First-principles data

formula, symmetry, system, theory, remark, result
monoclinic ZrO2, -, "Ga_Zr, total magnetization (μB): 2 for q = +1, 1 for q = 0, metastable minimum for q = 0", HISS, the same atoms are lower as another defect; such values missed their lab check, "effective vibrational energy ħΩ of the charge +1 state along the +1/0 configuration coordinate 28 meV; Franck–Condon shift dFC in charge state 0, from the geometry of charge state +1 1.63 eV; HR factor, q = 0, starting at the q = +1 geometry 51; effective vibrational energy ħΩ of the charge 0 state along the +1/0 configuration coordinate 28 meV; spectral width of the emission at T = 0 K (e⁻ capture, initial q = +1) 0.51 eV"
ZnGaInO4, No. 10, "N_O–Sn_Ga center, cation-ordered structure, O site coordinated by 2 Ga + 2 Zn (mean distance 2.03 Å), total magnetic moment 1 μB for q = +3 and 0 μB for q = +2", r²SCAN, one charge is never the lowest (negative U); the pair isn't bound at some charges; one charge would lose its carrier to a band; such values missed their lab check, "effective vibrational energy ħΩ of the charge +3 state along the +3/+2 configuration coordinate 28 meV; Franck–Condon shift dFC in charge state +2, from the geometry of charge state +3 1.19 eV; HR factor, q = +2, starting at the q = +3 geometry 33; effective vibrational energy ħΩ of the charge +2 state along the +3/+2 configuration coordinate 32 meV; spectral width of the emission at T = 0 K (e⁻ capture, initial q = +3) 0.52 eV"
tetragonal rutile SnO2, -, "In_Sn, total magnetic moment 2 μB for q = +1 and 1 μB for q = 0", DD-r²SCAN, such values missed their lab check, "effective vibrational energy ħΩ of the charge +1 state along the +1/0 configuration coordinate 26 meV; Franck–Condon shift dFC in charge state 0, from the geometry of charge state +1 1.38 eV; HR factor, q = 0, starting at the q = +1 geometry 41; effective vibrational energy ħΩ of the charge 0 state along the +1/0 configuration coordinate 29 meV; spectral width of the emission at T = 0 K (e⁻ capture, initial q = +1) 0.53 eV"